Q: What does r2SCAN+rVV10 give for RuO4 adsorbed on a full inhibitor layer of 2,2,6,6-tetramethyl-3,5-heptanedione (enol) (bound by Hthd → C11H19O2* + ½ H2; 1.3 per nm²) on bare Cu(111) (1.48 nm² cell) (remark: the inhibitors move aside, over an unknown barrier)?
A: The d(O_ads–Cu_surf), shortest is 1.96 Å, the height of the precursor Ru atom above the topmost heavy atom of the undisturbed layer is -2.8 Å and the total Bader charge of the adsorbed molecule is -2.12 e.